Simulation summary

rhombohedral Ba₂LuBiO₆ (barium lutetium bismuth oxide) (R3̄)
functional: DFT-PBEsol
formation enthalpy: -2.51 eV atom⁻¹

tetragonal InAl₂P₂As (I4̄m2)
functional: DFT-HSE06
theoretical band gap: 2.22 eV

monoclinic ZrSe₂I₂ (C2/m), (001) in-plane biaxial strain of +2%
functional: r²SCAN+D3(BJ)-ATM
theoretical band gap: 1.42 eV

trigonal CsYBiH (cesium yttrium bismuth hydride) (P3m1)
functional: DFT-PBEsol
formation enthalpy: -0.43 eV atom⁻¹